ordered Ga0.8Al0.2N in P-4m2; r2SCAN+rVV10; frequency of the lowest-lying optic mode at the zone centre: 76 cm-1; highest zone-centre phonon wavenumber with the longitudinal-optical (LO) correction: 851 cm-1
KMo3Si6N12 in P-62m; r2SCAN+rVV10; shear modulus: 44 GPa; Young's modulus of elasticity: 111 GPa
thallous thiocarbonate in Cmcm, (1 1 2) surface plane; r2SCAN+rVV10; ionization potential (IP): 4.4 eV
KSnAs in P63mc; r2SCAN; bulk elastic modulus: 29 GPa
LiNi3Sn2 in Pnnm, (031) surface, no spin; r2SCAN; work function φ: 4.3 eV
LiThCu4 in F-43m, (1 0 0) surface plane; r2SCAN; work function φ: 3.5 eV
TlZnScSe3 in Cmcm; HSE06; calculated band gap E_g: 2.4 eV
CsNaF2 in Pnma, (102) surface; r2SCAN+rVV10; surface energy σ: 0.4 J/m²
GaAl(BO3)2 in P2/c, neutral O-site vacancy, O-rich conditions; r2SCAN; E_form: 6.3 eV
π-samarium orthoborate in C2/c, (0 1 0) surface plane; r2SCAN; surface energy σ: 0.9 J/m²
ZnGeO3 in P-31c; r2SCAN; ΔH_f: -1.7 eV per atom
GeOsSe in Pmn21; r2SCAN; ρ: 10.81 g/cm³; decomposition energy (negative if stable): 3 meV atom⁻¹; E_coh per atom: 5.01 eV per atom